First-principles data

In<sub>2</sub>SnS<sub>5</sub> (indium tin sulfide) (space group #1), Se substitutional on S (Se<sub>S</sub>) (site 2 of 5), 1 in 20 / DFT (r2SCAN) / substitution energy 0.1 eV
potassium manganese trichloride (space group #140), Br substitutional on Cl (Br<sub>Cl</sub>) (2-fold site), 1 in 24 / mBEEF (remark: doubtful: it includes the strain energy of another functional's geometry) / substitution energy 0.5 eV
elemental iodine (space group #5), substitutional Cl atom (Cl<sub>I</sub>) (site 3 of 4), 1 in 24 / DFT (LDA) (remark: doubtful: it includes the strain energy of another functional's geometry) / substitution energy -0.4 eV
Al<sub>5</sub>NAs<sub>3</sub>Sb (space group #1), Bi substitutional on Sb (Bi<sub>Sb</sub>), 1 in 4 / hybrid DFT (HSE06) (remark: doubtful: it includes the strain energy of another functional's geometry) / substitution energy 0.7 eV
Ga<sub>4</sub>NP<sub>2</sub>As (space group #8), Se substitutional on P (Se<sub>P</sub>) (site 2 of 2), 1 in 8 / rev-vdW-DF2 (remark: doubtful: it includes the strain energy of another functional's geometry) / substitution energy 0.1 eV
Ga<sub>3</sub>In<sub>3</sub>P<sub>2</sub>As<sub>4</sub> (space group #156), Hg substitutional on In (Hg<sub>In</sub>) (next to 4 P), 1 in 9 / DFT (r2SCAN) / substitution energy 1.6 eV
reidite (ZrSiO4) (space group I41/a), C substituting for O, 1 in 16 / DFT-PBEsol / substitution energy 8.7 eV
In3GaAs2Sb2 (space group Pmm2), Al substituting for In (site 2 of 2), 1 in 12 / N12 (remark: doubtful: it includes the strain energy of another functional's geometry) / substitution energy -0.1 eV
Sr<sub>3</sub>HfFe<sub>2</sub>O<sub>9</sub> (strontium hafnium iron oxide) (space group #164), Ru substitutional on Fe (Ru<sub>Fe</sub>), 1 in 6 / hybrid DFT (HSE06) (remark: doubtful: it includes the strain energy of another functional's geometry) / substitution energy -0.8 eV
alpha-magnesium silver antimonide, Au substitutional on Ag (Au<sub>Ag</sub>) (9-fold site), 1 in 8 / r2SCAN-L (remark: doubtful: it includes the strain energy of another functional's geometry) / substitution energy -0.4 eV
GST-124 (space group #160), Cd substitutional on Sb (Cd<sub>Sb</sub>) (site 1 of 2), 1 in 8 / vdW-DF-cx (remark: doubtful: it includes the strain energy of another functional's geometry) / substitution energy -0.3 eV
ZnCN2 (space group I-42d), Ga substituting for Zn, 1 in 12 / DFT (r2SCAN) / substitution energy 1.8 eV